Computed values

trigonal RhSF in P3m1, no. 156, Br substitutional on S, in the growth that favours it most; r2SCAN+rVV10 with HSE06 band edges; formation energy (charge +1, Fermi level at VBM): 0.35 eV; formation energy (charge 0, Fermi level at VBM): 1.67 eV; formation energy (charge -1, Fermi level at VBM): 3.53 eV; formation energy (charge -2, Fermi level at VBM): 6.28 eV
half-Heusler SnCoTa in F-43m, no. 216, In substitutional on Sn, in the growth that favours it most; r2SCAN with HSE06 band edges (remark: further charges may be stable); formation energy (charge -1, Fermi level at VBM): 1.51 eV
trigonal Fr3LuP2O8 in P-3m1, no. 164, Hf substitutional on Lu, in the growth that favours it most; r2SCAN with HSE06 band edges (remark: further charges may be stable); formation energy (charge +1, Fermi level at VBM): -3.61 eV
tetragonal Sc2TeO6 (scandium tellurate) in P42/mnm, no. 136, Sb substitutional on Te, in the growth that favours it most; r2SCAN with HSE06 band edges (remark: further charges may be stable); formation energy (charge 0, Fermi level at VBM): 1.95 eV; formation energy (charge -1, Fermi level at VBM): 2.55 eV
monoclinic ordered ZnSiSb0.5As1.5 in C2, no. 5, C substitutional on As, site 2b at 0 0.76 0.5, in the growth that favours it most; r2SCAN with HSE06 band edges; formation energy (charge 0, Fermi level at VBM): 2.35 eV; formation energy (charge -1, Fermi level at VBM): 2.38 eV
monoclinic MgCa2Li4Si2N6 in C2/m, no. 12, vacancy on the N sublattice, site 8j at 0.18 0.14 0.25, in the growth that favours it most; r2SCAN with HSE06 band edges (remark: further charges may be stable); formation energy (charge +3, Fermi level at VBM): -2.25 eV; formation energy (charge +2, Fermi level at VBM): -1.80 eV; formation energy (charge +1, Fermi level at VBM): -0.81 eV; formation energy (charge 0, Fermi level at VBM): 2.82 eV; formation energy (charge -1, Fermi level at VBM): 6.68 eV; formation energy (charge -2, Fermi level at VBM): 10.87 eV
orthorhombic GaScSr2O5, vacancy on the O sublattice, site 8c at 0.01 0.75 0.25, in the growth that favours it most; r2SCAN with HSE06 band edges (remark: further charges may be stable); formation energy (charge +2, Fermi level at VBM): -4.02 eV; formation energy (charge +1, Fermi level at VBM): -0.98 eV; formation energy (charge 0, Fermi level at VBM): 3.09 eV
corundum-type Ta2Mg4O9, H interstitial defect, in the growth that favours it most; r2SCAN with HSE06 band edges; formation energy (charge +1, Fermi level at VBM): -2.03 eV; formation energy (charge -1, Fermi level at VBM): 5.96 eV
rhombohedral ordered Cd0.5Zn0.5Te in R3m, no. 160, H interstitial defect, in the growth that favours it most; r2SCAN+rVV10 with HSE06 band edges; formation energy (charge +1, Fermi level at VBM): 1.23 eV; formation energy (charge -1, Fermi level at VBM): 2.96 eV
AgCuCdSiS4 in I-4, Cu vacancy, in the growth that favours it most; r2SCAN with HSE06 band edges; formation energy (charge 0, Fermi level at VBM): 1.01 eV; formation energy (charge -1, Fermi level at VBM): 1.16 eV
tetragonal Ga3CuAs2Te2 in P-4m2, no. 115, vacancy on the Te sublattice, in the growth that favours it most; r2SCAN+rVV10 with HSE06 band edges (remark: further charges may be stable); formation energy (charge -1, Fermi level at VBM): 2.82 eV; formation energy (charge -2, Fermi level at VBM): 3.02 eV
tetragonal BaCuSF (barium copper sulfur fluoride) in P4/nmm, no. 129, vacancy on the S sublattice, in the growth that favours it most; r2SCAN with HSE06 band edges (remark: further charges may be stable); formation energy (charge +2, Fermi level at VBM): 0.85 eV; formation energy (charge +1, Fermi level at VBM): 1.95 eV; formation energy (charge 0, Fermi level at VBM): 2.42 eV
C15H12Br2N2O3 in Cc, Cl on O's site, site 4a at 0.22 0.09 0.71, in equilibrium with the phases into which the crystal would decompose; r2SCAN+rVV10 with HSE06 band edges; formation energy (charge +1, Fermi level at VBM): 0.05 eV; formation energy (charge 0, Fermi level at VBM): 1.76 eV; formation energy (charge -1, Fermi level at VBM): 4.90 eV
orthorhombic ZnMg2SeS2 in Cmc21, no. 36, H interstitial defect, in the growth that favours it most; r2SCAN with HSE06 band edges; formation energy (charge +1, Fermi level at VBM): 0.03 eV; formation energy (charge 0, Fermi level at VBM): 2.87 eV; formation energy (charge -1, Fermi level at VBM): 4.42 eV
tetragonal ordered CuGa0.5Al0.5Te2 in I-4, no. 82, vacancy on the Cu sublattice, site 2c at 0 0.5 0.25, in the growth that favours it most; r2SCAN+rVV10 with HSE06 band edges; formation energy (charge 0, Fermi level at VBM): 0.42 eV; formation energy (charge -1, Fermi level at VBM): 0.46 eV
hexagonal Zn3YN3 in P63/mmc, no. 194, Mg substitutional on Y, in equilibrium with the phases into which the crystal would decompose; r2SCAN with HSE06 band edges; formation energy (charge 0, Fermi level at VBM): 1.21 eV; formation energy (charge -1, Fermi level at VBM): 1.24 eV